First-principles data

With r²SCAN, we obtain for 3C-SiC (F-43m) with B on 1.56% of the C sites (7.6×10²⁰ cm⁻³) (periodic array of neutral dopants, at the undoped r2SCAN lattice, site symmetry -43m) (remark: not checked against measurements) a mean nearest-neighbor distance of B of 1.932 Å, a displacement of B from the lattice site of 0.00 Å, a magnetic moment per dopant of 0.88 μB and a mean nearest-neighbor distance of the replaced atom in the undoped host of 1.887 Å.